Task: estimate the r2SCAN meta-GGA result for the (11-20) surface of HfTe in P-6m2 (5.5 Å film).
Answer: density of states within about 0.2 eV of the Fermi level 0.688 states/eV per atom

Task: estimate the r2SCAN meta-GGA result for Cd on the In site in Zn2In3AlO8 in R-3m (1 in 6).
Answer: lattice constant a 6.196 Å, lattice constant c 15.07 Å, mean distance from the doped site to its 6 nearest neighbours 2.221 Å and change in volume per atom 0.288 %